r²SCAN+U gives NiV₂O₆ (space group P4₂/mnm, #136) a density ρ of 4.84 g/cm^3.
r²SCAN+rVV10 predicts that Ca₃ScAlSb₄ (space group Pnma, #62) has a density ρ of 4.39 g/cm^3, an energy relative to the most stable decomposition products of 48 meV per atom and a cohesive energy per atom of 3.86 eV/atom.
r²SCAN+rVV10 gives Bi3InSe6 (space group P3m1) a density ρ of 6.90 g/cm^3 and a cohesive energy per atom of 3.13 eV/atom.
r²SCAN+rVV10 gives Sn₃O₅ (space group P2₁/c, #14) a density ρ of 6.67 g/cm^3, an energy relative to the most stable decomposition products of 22 meV per atom and a cohesive energy per atom of 4.89 eV/atom.